Computed values

Compound & Space group & Theory & Remark & Magnetic moment per atom [Bohr magnetons per atom] \\
\hline
AgPb27Ti2O33 & P1 & r²SCAN+rVV10 & the magnetic order is undecided & 0.02 \\
orthorhombic La₃Bi₂Te & Immm & r²SCAN & - & 0.00 \\
orthorhombic Y₂NiGaSi₅ & Amm2 & r²SCAN & - & 0.00 \\
tetragonal Er₂Mg₃Ru & P4/mmm & r²SCAN+rVV10 & 4f moments left out & 0.00 \\
tetragonal Cd₃BeTe₄ & I4̄2m & r²SCAN+rVV10 & - & 0.00 \\
cubic AgPt₅Se₈ & F4̄3m & r²SCAN & - & 0.00 \\
orthorhombic Sr₃Ag₃Cd₂ & Cmcm & r²SCAN & - & 0.00 \\
orthorhombic TlDy₆S₄ & Cmcm & r²SCAN & 4f moments left out & 0.00 \\
Na2OsO5 & Cc & r²SCAN & - & 0.00 \\
NaNbS6 & Cc & r²SCAN & - & 0.00 \\
KTi4S8 & R-3m & r²SCAN & the magnetic order is undecided & 0.04 \\
ε-tricopper antimonide & Pmmn & r²SCAN & - & 0.00 \\
monoclinic Y₁₅MoO₁₈(O₂)₇ & Cm & r²SCAN & the magnetic order is undecided & 0.02 \\
FeAl & P4/mmm & r²SCAN & - & 0.00 \\
tetragonal Cu₄HfTe₄ & I4̄2m & r²SCAN+rVV10 & - & 0.00 \\
monoclinic Ca₂Mg(PO₄)₂ & P2₁/c & r²SCAN & - & 0.00 \\
tetragonal ScMn₂Pt₉ & P4/mmm & r²SCAN & the magnetic order is undecided & 0.75 \\
hexagonal Y₂ReAl₃ & P6₃/mmc & r²SCAN & - & 0.00 \\
tetragonal gadolinium disilicide & - & r²SCAN & - & 0.00 \\
tetragonal Mn₂FeB₂ & P4/mbm & r²SCAN & - & 1.31 \\
monoclinic K₃GaSe₃ & P2₁/c & r²SCAN+rVV10 & - & 0.00 \\
tetragonal Zr₄NiZn & I422 & r²SCAN & - & 0.00 \\
PbI2 & P-3m1 & HSE06+D3 & - & 0.00 \\
rhombohedral La₂CoMn₆Rh₇O₂₄ & R3̄ & HSE & - & 0.00 \\